HSE06 gives Ta2TiNi3Al18 (space group C2) a density of states within about 0.4 eV of the Fermi level of 0.262 states/eV per atom and an energy of mixing from TiNiAl6 and TaNiAl6 in the C2 structure of 0.827 meV/atom. HISS gives a neutral As vacancy in Sc4SiAsS2 (space group P2/m) (32-atom cell) a density of states within about 0.4 eV of the Fermi level of 0.249 states/eV per atom. r2SCAN predicts that the point defect Mn_Co in Co2AuTe4 (space group I41/amd) (1 in 8) has a density of states within about 0.4 eV of the Fermi level of 0.344 states/eV per atom, a spin polarisation near the Fermi level of 8.15 %, a net spin moment of the cell of 2.847 μB and a largest spin moment on one atom of 3.616 μB. PBEsol predicts that Ge substituting for Ga (6-fold site) in Y3Cu2Ga9 (space group C2/m) (1 in 18) has a density of states within about 0.4 eV of the Fermi level of 0.317 states/eV per atom. PBEsol gives the point defect Si_Ge (7-fold site) in ZrNi2Ge3 (space group I4/mmm) (1 in 12) a density of states within about 0.4 eV of the Fermi level of 0.406 states/eV per atom. r2SCAN gives the point defect Mg_Zn in Hf4ZnN3 (space group P63/mmc) (1 in 6) a density of states within about 0.4 eV of the Fermi level of 0.324 states/eV per atom. TM predicts that NbNi7 (space group P-6m2) has a density of states within about 0.4 eV of the Fermi level of 1.445 states/eV per atom. HSE06 gives a neutral As vacancy (site 2 of 2) in In5N2PAs2 (space group Cm) (30-atom cell) a density of states within about 0.4 eV of the Fermi level of 0.157 states/eV per atom. PBEsol gives the point defect Ga_Al (next to 9 Al and 3 Zn) in Ag3Zn2Al6 (space group R-3m) (1 in 24) a density of states within about 0.4 eV of the Fermi level of 0.334 states/eV per atom. r2SCAN predicts that TaNbMoMn (space group F-43m) has a density of states within about 0.4 eV of the Fermi level of 0.686 states/eV per atom. r2SCAN predicts that Ti3TaRu4 (space group P4/mmm) has a density of states within about 0.4 eV of the Fermi level of 0.565 states/eV per atom. SG4 gives TiMo7 (space group R-3m) a density of states within about 0.4 eV of the Fermi level of 0.542 states/eV per atom. r²SCAN+rVV10 predicts that MgHf4InN2 (space group P-6m2) has a density of states within about 0.4 eV of the Fermi level of 0.395 states/eV per atom. r2SCAN predicts that the point defect Pt_Pd (next to 12 Pd) in CoPd3 (space group P4/mmm) (1 in 24) (remark: doubtful: the cell isn't fully relaxed) has a density of states within about 0.4 eV of the Fermi level of 0.894 states/eV per atom, a spin polarisation near the Fermi level of -52.01 %, a net spin moment of the cell of 24.65 μB and a largest spin moment on one atom of 2.328 μB. HSE06 predicts that the neutral point defect v_Ti (site 1 of 2) in ordered Zr0.4Ti0.6N (space group Immm) (50-atom cell) has a density of states within about 0.4 eV of the Fermi level of 0.303 states/eV per atom. PBEsol gives the point defect Ge_C (next to 3 Ta and 3 Ti) in Ta3Ti2V2C7 (space group R-3m) (4.76% Ge) a density of states within about 0.4 eV of the Fermi level of 0.362 states/eV per atom.